Computed values

We ran r2SCAN + transition-state theory on interstitial hydrogen in amorphous gallium zinc oxide (Ga:Zn = 1:2) (156-atom supercell, sample 5) (remark: a learned potential made the glass; not checked against measurements) and found that its ratio of proton to deuteron diffusivity at 100 °C is 1.7, its ratio of proton to deuteron diffusivity at 200 °C is 1.6, its ratio of proton to deuteron diffusivity at 300 °C is 1.6 and its ratio of proton to deuteron diffusivity at 400 °C is 1.5.